1. the reaction H2O* → OH* + H* on Mo(321) precovered with 3.0 (CH3)3CN per nm², 1.67 nm² cell: harmonic transition-state theory on r2SCAN+rVV10//rev-vdW-DF2 (remark: the same calculation in rev-vdW-DF2 missed its lab check on clean surfaces' barriers; the layer has a lower arrangement that the search missed; counts from the reactant's rearranged layer; the top may be too high, as its layer is in a higher form than the reactant's; the search may have missed a lower arrangement of the layer; any barrier to entering the layer is left out) log₁₀ of the reaction probability per gas-surface collision at 300 °C, without blocking by the layer 0.0
2. the reaction CH3OH* → CH3O* + H* on Ru(10-15) precovered with 1.8 acac per nm², 1.69 nm² cell, acac: acetylacetonate: harmonic transition-state theory on rev-vdW-DF2 (remark: this method missed its lab check on clean surfaces' barriers; the barrier may be too high, as the path starts above the reactants' lowest state; any barrier to entering the layer is left out) log₁₀ of the reaction probability per gas-surface collision at 300 °C, without blocking by the layer -0.3